AMSET without the carriers' screening of phonons (r²SCAN's bands fitted to HSE06's, with spin-orbit coupling) gives orthorhombic lanthanum aluminum sulfide (La3AlS6) [Cmc21] a fraction of hole scattering due to polar phonons in the pure crystal at 900 K of 92 %, a thermoelectric power factor (PF) anisotropy ratio, best/worst axis, with hole doping optimized for the best axis (AMSET, T = 900 K) of 18.2, a p-type PF_max (AMSET, best axis, 900 K) of 5.7 μW/(cm K²), a σ (p = 10¹⁹ cm⁻³, 900 K, AMSET) of 2 S/cm and a hole mobility at p = 10¹⁹ cm⁻³ and 900 K (AMSET) of 1 cm² V⁻¹ s⁻¹.

r²SCAN gives cubic intermetallic DyCd [Pm-3m] a D_calc of 8.86 g/cm³, an E_compound − E_competing phases of -56 meV per atom and a density of states at the Fermi level of 0.89 per eV per atom.

r²SCAN predicts that BaPb6Sn2 [P4/mmm] has a shear elastic modulus of 9 GPa and an elastic modulus (E) of 26 GPa.

r²SCAN+rVV10 predicts that rhombohedral AlGeSe [R-3m] has a D_calc of 4.08 g/cm³, an E_compound − E_competing phases of 12 meV per atom and a cohesive energy of the solid of 4.08 eV atom⁻¹.

Boltzmann equation in the hybrid HSE06 gives Li2PbGeO4 [I-42m] a phonon ⟨Γ/ω⟩ at 300 K (HSE06, BTE) of 8.09 %.

r²SCAN gives Cu12Al3Si [P4/mmm] a maximum phonon frequency ω_max at the Gamma point (no NAC) of 325 1/cm, a min. optical phonon freq. of 111 1/cm and a root-mean-square vibrational frequency of 203.2 1/cm.

r²SCAN+U, with HSE06's ε∞ gives ZnCo3Fe8O16 [P1] a highest zone-centre phonon wavenumber with the longitudinal-optical (LO) correction of 695 1/cm and a zero-frequency birefringence of 0.135.

r²SCAN, harmonic gives tetragonal intermetallic Au4Cd [I4/m] a single-axis r.m.s. atomic displacement √⟨u²⟩ of Au at T = 298 K (r2SCAN meta-GGA) of 0.112 Å.

r²SCAN gives a (100)-oriented surface of tetragonal intermetallic Ta4BeAl [P4/mcc] a surface energy per unit area of 2.76 J/m².

r²SCAN gives orthorhombic cadmium zinc selenide (Cd2ZnSe3) [Imm2] a high-frequency dielectric constant ε∞ used in the polaron model of 6.55 and a zero-frequency permittivity ε(0) used in polaron modelling of 10.0.

HSE predicts that cubic gadolinium scandium oxide (Gd3ScO6) [Ia-3] has a calculated E_gap of 4.91 eV.

TASK predicts that mazorite (Ba3(PO4)2) has a calculated direct–fundamental bandgap difference (TASK) of 0.02 eV.